{"compound": "Pt2BiTe", "space_group": "P-3m1", "method": "r2SCAN+rVV10", "Pt–Te nearest-neighbor distance [Å]": 2.67, "shortest Pt–Pt bond length [Å]": 2.72, "Pt–Bi nearest-neighbor distance [Å]": 2.73}
{"compound": "Sc6PN2S3", "space_group": "C2/m", "method": "r2SCAN", "Sc–N nearest-neighbor distance [Å]": 2.24, "Sc–P nearest-neighbor distance [Å]": 2.51, "Sc–S nearest-neighbor distance [Å]": 2.52}